First-principles data

We ran r2SCAN on O16Pb2Te7(0 0 1) surface (space group C2) and found that its E_surf is 0.20 J/m^2.

We ran r2SCAN+rVV10 on the (001) surface of RbK2AgAl4O8 (space group P212121) and found that its E_surf is 1.41 J/m^2.